An In atom (bonded to 5 O; to 6 O without the defect; 2.02 Å from the defect) at an O vacancy (charge +2; the missing O was bonded to 2 In and 1 Zn; nearest metals In at 2.0 Å, In at 2.1 Å, Zn at 2.8 Å, Zn at 3.3 Å and Zn at 3.5 Å) in amorphous In-Zn oxide (In:Zn = 1:1) was studied in r²SCAN (remark: not checked against measurements; a learned potential made the glass; without the cell's charged background, about 0.2 eV higher per unit of positive charge; with the core hole its sign may differ), where its In 1s XPS binding energy shift (initial-state approximation) referenced to the mean of all In sites in the defect-free film equals 0.35 eV and its ΔE<sub>B</sub>(In 1s, initial state) with respect to the same site in the defect-free cell equals 0.54 eV.